wurtzite-stannite Cu2CdGeSe4 (010), 13.7 Å thick film by LDA (remark: doubtful: it includes the strain energy of another functional's geometry) => surface energy per unit area 0.64 J/m²
BaSrCdAs2 in Cmc21, (100) surface, 4.5 Å film by HSE06 => surface energy per unit area 0.64 J/m²
RbK2OsO4 (100) in No. 119, 15.8 Å thick film by r2SCAN (remark: doubtful: the reference from which the result counts may be unsound) => surface energy per unit area 0.48 J/m²
Pd5Ag7 (100) in No. 12, 19.3 Å thick film by r2SCAN => surface energy per unit area 1.30 J/m²
ScAu8Ga2 (001) in No. 2, 14.8 Å thick film by HSE06 (remark: doubtful: it includes the strain energy of another functional's geometry) => surface energy per unit area 0.76 J/m²
Mo4AlS8 (001) in No. 119, 9.7 Å thick film by SevenNet-l3i5 (machine-learned potential) => surface energy per unit area 0.44 J/m²
Sr3Zn3Ga (110) in No. 2, 8.4 Å thick film by PBEsol => surface energy per unit area 0.73 J/m²
In2Ga3N3As2 (010) in No. 8, 3.6 Å thick film by PBEsol => surface energy per unit area 0.47 J/m²
Hf6In5Sb (010) in No. 65, 6.6 Å thick film by PBEsol => surface energy per unit area 1.43 J/m²
SrMgAu2Zn2 (11-20) in No. 164, 9.0 Å thick film by rMS-RPBEl (remark: doubtful: it includes the strain energy of another functional's geometry) => surface energy per unit area 0.88 J/m²
PbSnS2 in Pmmn, (010) surface, 8.8 Å film by r2SCAN (remark: doubtful: it includes the strain energy of another functional's geometry) => surface energy per unit area 0.23 J/m²
TiW2Mn in P4/nmm, (100) surface, 6.5 Å film by MACE-MPA-0 (machine-learned potential) => surface energy per unit area 2.67 J/m²
FePt4 in I4/m, (110) surface, 4.3 Å film by SevenNet-l3i5 (machine-learned potential) => surface energy per unit area 1.75 J/m²
Mn3Pt2Ni5 (110) in No. 47, 8.4 Å thick film by LDA (remark: doubtful: it includes the strain energy of another functional's geometry) => surface energy per unit area 2.57 J/m²
L12 ScRh3 (311), 5.8 Å thick film by HSE06 (remark: doubtful: it includes the strain energy of another functional's geometry) => surface energy per unit area 2.33 J/m²
Ba2Cu2HfS5 (010) in No. 12, 5.8 Å thick film by PET-MAD-S 1.6 (machine-learned potential) => surface energy per unit area 0.80 J/m²